Computed values

At the r2SCAN ΔSCF on r2SCAN+rVV10 geometries level, a surface Cu atom (bonded to 9 Cu, and to O of the adsorbate; 0.1 Å above the adsorbate-free surface's top heavy atom) beside intact adsorbed BuOH on bare Cu(111) slab (surface coverage 1.14 nm⁻²) (remark: its lab check passed, but had no case like this) shows a Cu 2p3/2 binding energy (referenced to the Fermi level, calibrated to one measured line) of 932.43 eV, a Cu 2p3/2 CLS relative to the substrate component of -0.37 eV, a ΔBE_initial(Cu 2p3/2) vs. substrate peak of -0.38 eV and a Cu 2p3/2 XPS shift due to final-state effects, measured from the substrate's own peak of 0.01 eV.
At the r2SCAN+rVV10 level, the reaction Si-O + H2O → Si-OH + H-O of one molecule with one Si-O bond in amorphous organosilicate dielectric (SiCOH) averaging 0.33 methyl groups per silicon atom (simulated as Si30C10O55H30) (attack at the Si of one SiO4 unit, 1.6 Å bond taken as typical, leaving O shared by 2 Si with a bridging angle of 164°) (remark: the glass is a bond-switching model) shows a ZPVE contribution to the reactant-complex energy (w.r.t. the infinitely separated molecule and glass) of 0.09 eV and a zero-point contribution to the energy of reaction (referenced to the isolated molecule and pristine glass) of 0.11 eV.
According to r2SCAN+rVV10, a free-standing (100) film of 6 cation layers cut from monoclinic (P21/c) HfO2 (at +3% biaxial strain, bare) (remark: not checked against measurements) has an in-plane normal stress of the equally strained bulk along the 5.34 Å lattice vector (positive in tension) of 12.88 GPa, an in-plane normal stress of the equally strained bulk transverse to the 5.34 Å lattice vector (positive in tension) of 10.70 GPa, a magnitude of the in-plane shear stress along the 5.34 Å cell edge in the bulk crystal at the same strain of 0.01 GPa, a surface stress along the 5.34 Å cell edge (tensile positive) of -0.77 N/m, a τ⊥ (surface stress normal to the 5.34 Å cell edge, tension positive) of -0.11 N/m and a surface shear stress magnitude along the 5.34 Å cell vector of 0.00 N/m.
At the PBEsol on HSE06 geometries level, the model's 87 Si atoms bonded to four Si in the Si in a stack of SiO2 on Si(001) under 1.5% biaxial tension (remark: atoms' shifts narrowly missed their lab check; one small model of the interface; the frozen core made Si's shifts 12% too large in test molecules) shows a mean Si 2p chemical shift (initial state) from the average binding energy in the bulk-like Si region of -0.04 eV, a lowest initial-state Si 2p BE shift with respect to the average line position in the Si interior of -0.46 eV and a max initial-state ΔEB(Si 2p) relative to the mean EB inside the Si of 0.22 eV.
At the PBEsol ΔSCF on r2SCAN+rVV10 geometries level, an N atom (in FN; bonded to F, and to Ir of the surface) of reacted NF3 (split into FN (on Ir) and 2 × F (on Ir)) on bare Ir(111) slab (surface coverage 0.98 nm⁻²) (remark: not checked against measurements; other products may be lower) shows a N 1s BE shift from N with 3 bonded F neighbors in NF3 vapor (WF of the adsorbate-free surface added) of -10.08 eV.
According to PBE0-D3(BJ)//ωB97X-D3(BJ), the gas-phase dissociative electron attachment e⁻ + Pd(allyl)F → Pd(allyl)⁻ (rearranged) + F (remark: not checked against measurements) has a thermochemical threshold at 0 K of 3.42 eV.
At the B2GP-PLYP-D3(BJ)//ωB97X-D3(BJ) level, the gas-phase ion-pair formation e⁻ + GeH2(SMe2) → GeH2⁻ + Me2S⁺ + e⁻ (remark: not checked against measurements) shows a thermochemical threshold at 0 K of 8.52 eV.
According to transition-state theory on r2SCAN+rVV10 with rev-vdW-DF2's prefactor, a single Mn adatom on bare tetragonal W2N(001), of the β-Mo2N type (remark: this method missed its lab check on barriers; the adatom is metastable, as it's lower once it enters or rearranges the surface; the slab's magnetism may be an artefact; the surface is metastable, as it has a lower form) has a per-path rate constant for hopping in the lowest-barrier direction at 25 °C of 1700 s⁻¹, a per-path rate constant for hopping in the lowest-barrier direction at 100 °C of 130000 s⁻¹, a per-path rate constant for hopping in the lowest-barrier direction at 250 °C of 1.7e+07 s⁻¹ and a per-path rate constant for hopping in the lowest-barrier direction at 400 °C of 2.6e+08 s⁻¹.
At the DFT-PBEsol level, Mg/Ti co-substituted wurtzite Al0.75Sc0.25N with cation-site fractions of 8.33% Mg and 8.33% Ti (0 GPa, Al28Sc12Ti4Mg4N48 quasirandom supercell, single configuration, one polar domain) (remark: not checked against measurements) shows an e33 of 2.80 C m⁻², an e31 of -0.73 C m⁻², an e15 of -0.23 C m⁻² and a piezoelectric modulus e31,f of a laterally clamped film of -2.86 C m⁻².
At the r2SCAN on r2SCAN+rVV10 geometries level, 2H-MoSe2 (P63/mmc) substitutionally doped with phosphorus to 5.0×10²⁰ cm⁻³ (1.56% of the selenium sites) (non-SOC calculation, bulk layered phase, ordered array of charge-neutral dopants, undoped lattice constants from r2SCAN+rVV10) (remark: not checked against measurements) shows a Bloch character of the unfolded band at the Fermi energy of 58 %, a relative P weight in the band's Fermi-surface states of 9.3 % and a wavefunction weight of the undoped band on the replaced atom at kF of 0.5 %.
At the HSE06 on r2SCAN geometries level, an In atom (bonded to 4 O and 1 H; to 5 O without the defect; 1.83 Å from the defect) at interstitial H (charge -1; as H on metal; nearest metals Zn at 1.7 Å, In at 1.8 Å, Zn at 2.6 Å, Ga at 3.2 Å and Zn at 3.2 Å) in a-InGaZnO (In:Ga:Zn = 1:1:4) (remark: such values missed their lab check, which had only other elements; a learned potential made the glass; usually not the lowest form at this charge) shows a ¹¹⁵In NQCC (C_Q) of -380 MHz.
According to ωB97X-D3(BJ), the gas-phase protolysis Pt(MeCp)(CH3)3 + HI → Pt(CH3)3I + MeCpH (MeCpH: 1-methylcyclopentadiene) has an entropy of activation at 298 K with respect to the free reactants (singlet channel, 1 bar standard state) of -157.0 J/(mol K) and a ZPE correction to the singlet barrier height measured from the isolated reactants of 2.7 kJ/mol.
According to HSE06 on r2SCAN geometries, an O atom (bonded to 2 Ga and 1 Zn; 3.68 Å from the defect) at interstitial H (charge -1; as a hydroxyl; nearest metals Zn at 2.3 Å, Zn at 2.4 Å, Ga at 2.4 Å, Zn at 2.7 Å and Zn at 2.9 Å) in a-InGaZnO (In:Ga:Zn = 1:3:6) (remark: such values missed their lab check; a learned potential made the glass; metals trap two of the electrons, and in HSE06 such forms are almost never as stable as charge +1) has an electric quadrupole coupling constant C_Q of the O-17 nucleus of 4.90 MHz.
According to ωB97M-V//ωB97X-D3(BJ), the splitting of a free AlBrI2 molecule into neutral AlBrI and I fragments (remark: not checked against measurements) has a bond dissociation energy at 0 K of 3.33 eV.
At the r2SCAN+rVV10 level, a WSe2(bottom)/MoSe2(middle)/WSe2(top) trilayer in AbA CaC AcA registry (stacking order: bottom → top, anions: uppercase, in-plane lattices: strained to match) (remark: not checked against measurements) shows a transferred electron density Δn from layer 1 (lower) to layer 2 (upper) of -0.47 ×10¹² cm⁻² and a transferred electron density Δn from layer 2 (lower) to layer 3 (upper) of -0.95 ×10¹² cm⁻².
At the r2SCAN + transition-state theory with a kT/h prefactor level, O vacancy in the vicinity of the a-InGaZnO4/a-SiO2 interface (model no. 2) (6.6 Å into the amorphous InGaZnO4 from interface 1, total charge +2, reaction: H in the O vacancy + H on a nearby anion → the vacancy + H2) (remark: one path at one site in one model; the reactants have a lower arrangement; not checked against measurements) shows a log₁₀ of the forward reaction rate (s⁻¹) including zero-point energy at 125 °C of -2.1 and a log₁₀ of the forward reaction rate (s⁻¹) including zero-point energy at 400 °C of 4.3.
At the DFT-HSE06 level, Sn_{Ti} in anatase titania (I41/amd) (charge +1, spin 1/2, about C2v symmetry, nucleus: Ti with 6 O at 1.81 to 2.13 Å, 2.13 Å from the atom with the most spin, mean of 2 alike) shows a spin-up minus spin-down p occupation in the atom's PAW sphere of -0.003 electrons and an integrated d spin density inside the atomic PAW sphere of -0.019 electrons.
According to PBE0-D3(BJ), the gas-phase reaction Si(nBu)F3 → SiF3 + nBu has a Si-C bond length to the leaving ligand in the reactant of 1.832 Å, a total Wiberg-Mayer bond order to the dissociating ligand of 0.85, a relaxed stretching force constant of the bond being broken of 324 N/m, a net charge on the dissociating ligand in the undissociated reactant from Bader analysis of -0.65 e and an unrelaxed electronic dissociation energy of 445 kJ/mol.
At the transition-state theory on r2SCAN+rVV10 level, the reaction Ru(dmpd)2 → C14H21Ru* + H* (by C-H scission; Ru(dmpd)2 = bis(2,4-dimethylpentadienyl)ruthenium) on OH-covered Cu2O(100) (5.6 bridging OH per nm²), a model for native Cu oxide (in-plane cell area 1.43 nm², pressure of the gas 10 Pa) (remark: this method missed its lab check on sticking probabilities; with estimated vibrations) shows a log10 of the prefactor of the reaction from the adsorbed state in s⁻¹ at 250 °C of 13.2 and a log10 of the first-order rate constant for reaction of the adsorbed species, in s⁻¹, at 250 °C of 0.2.
According to DFT-r2SCAN, O_i defect in amorphous In-Ga-Zn oxide, cation ratio In:Ga:Zn = 5:1:6 (at a site where it rests at charge 0 as a peroxide ion, with O bonded to In at 2.20 Å, In at 2.28 Å, In at 2.55 Å, and O bonded to In at 2.23 Å, In at 2.28 Å, Zn at 2.40 Å) (remark: a learned potential made the glass; not checked against measurements, and a related check on crystals missed; the RPA puts such levels lower in energy; one site in one model; includes a lasting rearrangement of the glass) has an E_CBM - E(0/2-) of 0.50 eV.
At the rev-vdW-DF2 level, solid Ir(C6H10)(C5H5) (C6H10 has SMILES C=C(C)C(=C)C) (molecular crystal, sp. gr. P21/c, Z(primitive) = 4, assumed isotypic with the Co analogue) shows an average Ir-C bond distance of 2.192 Å, a nearest C–H distance between neighboring molecules of 2.73 Å, a smallest intermolecular H–H separation of 2.17 Å, a smallest intermolecular C–C separation of 3.54 Å and a nearest Ir–C distance between neighboring molecules of 4.03 Å.
At the optB88-vdW//r2SCAN+rVV10 level, the reaction [CH3O3S]* + HfCl4 → Cl* + [CH3O3S]HfCl3 at a full inhibitor layer of methanesulfonic acid (bound by MeSO3H + OH* → CH3SO3* + H2O; 3.4 per nm²), less one molecule per cell, on non-crystalline SiO2 with 4.1 surface OH groups per square nanometer (simulation cell cross-section 1.45 nm²) (remark: not checked against measurements; an unconfirmed saddle; one patch of a glass that a learned potential made; the slab has a lower form) shows a saddle-point energy relative to the isolated reactants of -0.20 eV and a barrier height measured from the adsorbed state of 0.96 eV.
At the DFT-HSE06 level, In_{Sr} in orthorhombic SBT (Cmc21) (chemical potentials referenced to the elemental phases) (remark: not checked against measurements) shows a defect formation enthalpy with the Fermi energy at midgap of 4.29 eV, a thermodynamically stable charge state at EF = E_VBM + Eg/2 of 1 e, an E_form at the VBM (q = +1) of 2.40 eV and an E_form at the VBM (q = -1) of 8.83 eV.
According to DFT (LDA), Be-substituted m-phase HfO2 (P21/c) with a Be cation fraction of 3.12% and a compensating O-vacancy fraction of 1.56% (epitaxially strained to the (001) plane of the polar phase at -2% biaxial strain, in its own lowest-energy orientation, single Hf31BeO63 SQS) (remark: not checked against measurements) has a minimum pseudocubic lattice parameter of 4.892 Å, a middle pseudocubic lattice parameter of 5.078 Å and a longest pseudocubic axis of 5.284 Å.